First-principles data

Within GGA-PBEsol, tetragonal Ba₄O₁₂SbScTa₂ [#123] is found to have a formation energy of -2.87 eV/atom.